Computed values

Task: estimate the CCSD(T)//ωB97X-D3(BJ) result for the gas-phase ion-pair dissociation e⁻ + TiCl4(PH3) → TiCl3(PH3)⁺ + Cl⁻ + e⁻ (remark: not checked against measurements; some of this molecule's thresholds have a large triples correction).
Answer: thermochemical threshold energy at 0 K 7.22 eV

Task: estimate the binary-encounter-Bethe (BEB) theory on G0W0 levels//ωB97X-D3(BJ) result for gaseous CF3CF=CH2 (name: 2,3,3,3-tetrafluoropropene) (remark: not checked against measurements).
Answer: electron energy at the peak of the ionization cross section 106 eV

Q: What does r2SCAN on HSE06 geometries give for W on Zr's site in monoclinic ZrO2 (P21/c) (charge 0, spin 1, about C1 symmetry, nucleus: O with 1 W at 2.12 Å and 3 Zr at 2.15 to 2.26 Å, 2.12 Å from the atom with the most spin) (remark: in a test radical the isotropic part was over 25% off the all-electron value)?
A: The isotropic ¹⁷O hyperfine coupling a is -3.49 MHz and the axial ¹⁷O hyperfine coupling b (A∥ = a + 2b) is -2.65 MHz.

Q: What does DFT (r2SCAN) give for an O atom (bonded to 3 In at 2.09 to 2.17 Å) in amorphous In2O3 (defect-free, quenched sample 5) (remark: such values missed their lab check; a learned potential made the glass)?
A: The quadrupole coupling C_Q of ¹⁷O is 4.01 MHz and the field-gradient asymmetry η is 0.53.